Calculated properties

When the (101) surface plane of Ba2 Bi3 O2 Sr4 [I4/mmm, no. 139] (film thickness 9.9 Å) is calculated with PBEsol, the work function is 2.8 eV.
We ran LDA on the (110) surface plane of Al1 Au1 Li1 Sc1 [F-43m, no. 216] (film thickness 6.8 Å) (remark: doubtful: it includes the strain energy of another functional's geometry) and found that its surface energy is 1.5 J/m2.
When Ba2 Cl6 Sr1 [Immm, no. 71] is calculated with PBEsol (remark: without LO-TO splitting), the highest zone-center phonon is 190 cm-1.
When the (110) surface plane of N1 Zn1 Zr3 [Cmcm, no. 63] (film thickness 9.5 Å) is calculated with r2SCAN, the density of states within about 0.2 eV of the Fermi level is 0.859 states/eV per atom.
We ran HSE06 on a neutral Ti-on-W antisite (TiW) in C4 Hf2 Ti1 W1 [R3m, no. 160] (supercell size: 32 atoms, reference: pure elements) (remark: doubtful: it includes the strain energy of another functional's geometry) and found that its formation energy is -2.4 eV.
We ran LDA on the (11-20) surface plane of Co1 Cu2 Ni1 [P-6m2, no. 187] (film thickness 7.4 Å) and found that its work function is 4.4 eV.
We ran PBEsol on IrTe5 [C2/m] and found that its density of states within about 0.2 eV of the Fermi level is 0.461 states/eV per atom.
When the (100) surface plane of Ga2 Ir1 Ti5 [I4/mmm, no. 139] (film thickness 6.8 Å) is calculated with MS1 (remark: doubtful: it includes the strain energy of another functional's geometry), the surface energy is 2.0 J/m2.
When a Ru atom occupying an Os lattice site (RuOs) in alpha-OsP4 [P21/c, no. 14] (1-in-6 replacement) is calculated with PBEsol, the substitution energy is -0.4 eV.
When a neutral Pd-site vacancy (VPd) in Mo1 Pd4 [I4/m, no. 87] (supercell of 30 atoms, under palladium-rich conditions) is calculated with r2SCAN, the formation energy is 1.8 eV.
When Sr4Cu2Al3 [C2/m] is calculated with BEEF-vdW, the density of states within about 0.2 eV of the Fermi level is 0.658 states/eV per atom.
When a neutral Sb-on-Se antisite (SbSe) (next to 3 Cu) in Cu1 Sb1 Se3 Sn1 [P21/m, no. 11] (supercell size: 24 atoms, reference: pure elements) is calculated with r2SCAN+SOC (remark: doubtful: it includes the strain energy of another functional's geometry), the formation energy is 1.3 eV.